Formula & Symmetry & Functional & Result \\
\hline
CsRbHOI & Cm & DFT-PBEsol & bulk modulus 13 GPa \\
Al$_2$Li$_2$Se$_3$Te & C2 & AM05 & volume 25 Å³ per atom \\
AuBa$_2$P & Fm$\bar{3}$m & DFT-PBEsol & hole mass (harmonic mean over directions) 0.214 m_e; shear modulus (Hill average) 24.92 GPa; Young's modulus (Hill average) 62.82 GPa; elastic constant C11 83.76 GPa; elastic constant C12 23.64 GPa \\
ZnPd$_2$Ta & P4/mmm & hybrid DFT (HSE06) & elastic constant C33 228.6 GPa; elastic constant C44 105.5 GPa; Poisson's ratio (Hill average) 0.314; longitudinal speed of sound in a polycrystal 4.701 km/s; transverse speed of sound in a polycrystal 2.448 km/s; elastic Debye temperature 330.1 K \\